Computed values

[PBEsol on rescaled r2SCAN geometries] GaN [P6_3mc], (10-10) cleavage with H occupying interstitial sites on the fracture plane, wurtzite phase, H areal density 12.09 nm⁻², i.e. 2 per in-plane primitive cell, no net charge, cleavage between atomic layers separated by 1.84 Å, mixed Ga/N termination on each side (remark: not checked against measurements; the guests shear the closed cell, which makes the changes in the works too low; the guests' form in the crystal is probably only metastable): peak traction (in rigid separation, estimated at r2SCAN's peak opening) = 10.2 GPa, relative change in the peak traction (from the pure crystal's, estimated at r2SCAN's peak opening) = -71.8 %
[PBEsol on rescaled r2SCAN geometries] TaN [Fm-3m], cleavage fracture on (110) planes, cleaved between atomic layers 1.55 Å apart, each surface terminated by both Ta and N (remark: not checked against measurements; may be of another magnetic state; in r2SCAN the structure is unstable, or nearly so, even before it's strained): peak traction (in rigid separation, estimated at r2SCAN's peak opening) = 40.5 GPa